First-principles data

* zinc-blende CdTe (#216), cadmium-on-tellurium antisite defect, in the q = +2 charge state: DFT-r2SCAN Bader effective charge of an individual Cd atom at a distance of 0.0 Å from the defect center 0.11 e, mean Bader charge on 3 Cd atoms at 3.3 Å from the defect centre 0.52 e, Bader effective charge of an individual Cd atom at a distance of 3.4 Å from the defect center 0.53 e, mean Bader charge on 3 Te atoms at 4.6 Å from the defect centre -0.58 e, mean Bader charge on 8 Te atoms at 4.7 Å from the defect centre -0.58 e